Crystal	Symmetry	Case	Functional	Result
ZrTaIr2	No. 123	substitutional gold on the iridium site, 1 out of 16	DFT-r2SCAN	average DOS within approximately ±0.4 eV of the Fermi level 0.693 states/eV per atom
Sc2Fe3Ir	No. 166	-	DFT-r2SCAN	average DOS within approximately ±0.4 eV of the Fermi level 0.487 states/eV per atom; spin polarisation of the electronic states near the Fermi level -16.26 %; max. atomic spin moment ms 2.745 μB